We ran r²SCAN on YCuAg (C2/m, #12) and found that its electric field gradient Vzz at Ag is -4.78 ×10²¹ V/m² and its (Vxx − Vyy)/Vzz at the Ag site is 0.38. When Cu5Ge4 (C2, #5) is calculated with r²SCAN, the ⟨q_Bader⟩(Cu) is -0.02 e and the ⟨q_Bader⟩(Ge) is 0.03 e. When Fe3NiAl4 (P2/m, #10) is calculated with r²SCAN, the largest spin magnetic moment in an atom-centered sphere is 2.23 Bohr magnetons. We ran r²SCAN on Hf3MoB4 (Pm) and found that its 5d-projected local density of states at the Fermi level per eV per hafnium atom is 0.48, its 4d-projected local density of states at the Fermi level per eV per molybdenum atom is 0.85 and its 2p-projected local density of states at the Fermi level per eV per boron atom is 0.080.